crystal  space group  theory  result
BaLa4S5  C2/m  r2SCAN+rVV10  average QTAIM atomic volume of Ba 25.8 Å^3; average QTAIM atomic volume of La 22.9 Å^3; average QTAIM atomic volume of S 29.2 Å^3
C6H13CdNO9  P21  r2SCAN+rVV10  average QTAIM atomic volume of N 16.3 Å^3; average QTAIM atomic volume of H 3.4 Å^3; average QTAIM atomic volume of Cd 13.7 Å^3; average QTAIM atomic volume of C 6.2 Å^3; average QTAIM atomic volume of O 16.3 Å^3
C32H24N2O14Rh2  P-1  r2SCAN+rVV10  average QTAIM atomic volume of N 12.1 Å^3; average QTAIM atomic volume of H 6.6 Å^3; average QTAIM atomic volume of Rh 12.9 Å^3; average QTAIM atomic volume of C 10.6 Å^3; average QTAIM atomic volume of O 15.7 Å^3
Fr6Be8O11  P-1  r²SCAN  average QTAIM atomic volume of Fr 37.3 Å^3; average QTAIM atomic volume of Be 1.6 Å^3; average QTAIM atomic volume of O 17.8 Å^3
LiNiInF6  P42nm  r2SCAN+U  average QTAIM atomic volume of Li 3.0 Å^3; average QTAIM atomic volume of Ni 8.8 Å^3; average QTAIM atomic volume of In 11.2 Å^3; average QTAIM atomic volume of F 13.8 Å^3
EuSe2O5  P-1  r²SCAN  average QTAIM atomic volume of Eu 16.2 Å^3; average QTAIM atomic volume of Se 16.9 Å^3; average QTAIM atomic volume of O 14.5 Å^3
Sn4As6P  Cc  r2SCAN+rVV10  average QTAIM atomic volume of Sn 25.3 Å^3; average QTAIM atomic volume of As 28.1 Å^3; average QTAIM atomic volume of P 18.7 Å^3
C20H24CuN18O8  P-1  r2SCAN+rVV10  average QTAIM atomic volume of Cu 9.4 Å^3; average QTAIM atomic volume of C 9.4 Å^3; average QTAIM atomic volume of O 16.2 Å^3; average QTAIM atomic volume of N 11.4 Å^3; average QTAIM atomic volume of H 5.1 Å^3
LiRu2(P2O7)2  P-1  r²SCAN  average QTAIM atomic volume of Li 4.6 Å^3; average QTAIM atomic volume of Ru 11.2 Å^3; average QTAIM atomic volume of P 2.8 Å^3; average QTAIM atomic volume of O 15.3 Å^3
BaAu2Ge  I-4m2  r²SCAN  average QTAIM atomic volume of Ba 26.6 Å^3; average QTAIM atomic volume of Au 30.6 Å^3; average QTAIM atomic volume of Ge 19.5 Å^3
C4H12N12Na2O6  C2/m  r2SCAN+rVV10  average QTAIM atomic volume of Na 8.2 Å^3; average QTAIM atomic volume of C 6.4 Å^3; average QTAIM atomic volume of O 19.0 Å^3; average QTAIM atomic volume of N 12.9 Å^3; average QTAIM atomic volume of H 1.9 Å^3
Sr4Ag3Ga  Pmm2  r²SCAN  average QTAIM atomic volume of Sr 23.6 Å^3; average QTAIM atomic volume of Ag 39.6 Å^3; average QTAIM atomic volume of Ga 39.0 Å^3
Ba2RuIrGa6  Fm-3m  r²SCAN  average QTAIM atomic volume of Ba 27.7 Å^3; average QTAIM atomic volume of Ru 21.3 Å^3; average QTAIM atomic volume of Ir 25.2 Å^3; average QTAIM atomic volume of Ga 20.8 Å^3
La3RuTe2  I4/mmm  r2SCAN+rVV10  average QTAIM atomic volume of La 24.1 Å^3; average QTAIM atomic volume of Ru 34.2 Å^3; average QTAIM atomic volume of Te 41.6 Å^3
PdRhF6  R-3  r²SCAN  average QTAIM atomic volume of Pd 12.7 Å^3; average QTAIM atomic volume of Rh 11.2 Å^3; average QTAIM atomic volume of F 12.3 Å^3
CaMg5Sn2  Immm  r²SCAN  average QTAIM atomic volume of Ca 17.6 Å^3; average QTAIM atomic volume of Mg 11.9 Å^3; average QTAIM atomic volume of Sn 58.2 Å^3
Sr3Pd6In2  Im-3m  r²SCAN  average QTAIM atomic volume of Sr 20.9 Å^3; average QTAIM atomic volume of Pd 22.2 Å^3; average QTAIM atomic volume of In 24.1 Å^3
Ba3Mg4  I4/mmm  r²SCAN  average QTAIM atomic volume of Ba 42.9 Å^3; average QTAIM atomic volume of Mg 36.6 Å^3
Mg2Mn3CrS8  C2/m  r²SCAN  average QTAIM atomic volume of Mg 6.4 Å^3; average QTAIM atomic volume of Mn 10.1 Å^3; average QTAIM atomic volume of Cr 9.8 Å^3; average QTAIM atomic volume of S 26.9 Å^3
LaRh2Si2  I4/mmm  r²SCAN  average QTAIM atomic volume of La 20.3 Å^3; average QTAIM atomic volume of Rh 18.9 Å^3; average QTAIM atomic volume of Si 15.0 Å^3
Sc4GaAlN2  P-6m2  r²SCAN  average QTAIM atomic volume of Sc 10.7 Å^3; average QTAIM atomic volume of Ga 27.0 Å^3; average QTAIM atomic volume of Al 28.5 Å^3; average QTAIM atomic volume of N 14.5 Å^3
Hg2Sb3Cl  C2/c  r2SCAN+rVV10  average QTAIM atomic volume of Hg 28.7 Å^3; average QTAIM atomic volume of Sb 31.5 Å^3; average QTAIM atomic volume of Cl 31.6 Å^3
Cs2ZrI4Cl2  C2/m  r2SCAN+rVV10  average QTAIM atomic volume of Cs 38.8 Å^3; average QTAIM atomic volume of Zr 13.3 Å^3; average QTAIM atomic volume of I 48.5 Å^3; average QTAIM atomic volume of Cl 33.5 Å^3
Mn5Si3  I4mm  r²SCAN  average QTAIM atomic volume of Mn 10.9 Å^3; average QTAIM atomic volume of Si 13.9 Å^3